Computed values

Task: estimate the r2SCAN result for Au substituting for Rh in Zr6RhSn (space group Pm-3) (1 in 4).
Answer: energy of substitution -0.44 eV

Q: What does LDA give for zinc incorporated on the aluminum sublattice (Zn_Al) (site 3 of 4) in Ru5Rh2Al7 (space group P2/m, #10) (sublattice concentration 1/14) (remark: doubtful: it includes the strain energy of another functional's geometry)?
A: The energy of substitution is 1.59 eV.

Q: What does PBEsol give for cadmium incorporated on the aluminum sublattice (Cd_Al) (next to 6 Al and 8 Ru) in Ru3PtAl4 (space group Pmmm, #47) (sublattice concentration 1/16)?
A: The energy of substitution is 2.76 eV.

Q: What does r2SCAN give for gallium incorporated on the germanium sublattice (Ga_Ge) in Ge2SiN4 (space group I4_1/amd, #141) (sublattice concentration 1/8) (remark: doubtful: the moment doesn't fit the electron count, so bands are partly filled on this k-mesh)?
A: The total spin moment per cell is 0.518 Bohr magnetons and the largest local spin magnetic moment μ_spin is 0.064 Bohr magnetons.

Task: estimate the r²SCAN+rVV10 result for InAu2Sb (space group Pmmn, #59).
Answer: electronic density of states near the Fermi level (within about 0.2 eV) 0.308 states/eV per atom

Task: estimate the r2SCAN result for the (110) surface of LaPt (space group Fm-3m) (16.8 Å film).
Answer: work function 3.08 eV

Task: estimate the PBEsol result for the (100) La3CoBi surface (space group I4/mcm, #140) (slab thickness = 14.9 Å).
Answer: work function 2.36 eV

Q: What does HSE06 give for a 2D slab of MoSeTe (space group P6_3mc, #186) (2-layer)?
A: The calculated energy band gap is 1.07 eV.